First-principles data

| formula | space group | case | functional | result |
|---|---|---|---|---|
| TiAu2 intermetallic | I4/mmm | Sn incorporated on the Ti sublattice, x_Sn = 20% | r2SCAN | density of states within about 0.4 eV of the Fermi energy 0.568 states/eV per atom; spin polarization near the Fermi level 43.64 %; net spin magnetic moment per cell 2.301 μ_B; largest atomic spin magnetic moment 0.518 μ_B |
| ZrIrPt2 intermetallic | P4/mmm | neutral N at an interstitial site, 32-atom supercell | BEEF-vdW | density of states within about 0.4 eV of the Fermi energy 0.506 states/eV per atom |
| C2SbSc4Te | P-6m2 | neutral Te vacancy, 32-atom supercell | MS2 | density of states within about 0.4 eV of the Fermi energy 0.385 states/eV per atom |
| chromium carbide Cr23C6 | Fm-3m | Mg incorporated on the Cr sublattice (4-fold site), 1 in every 23 substituted | PBEsol | density of states within about 0.4 eV of the Fermi energy 0.879 states/eV per atom |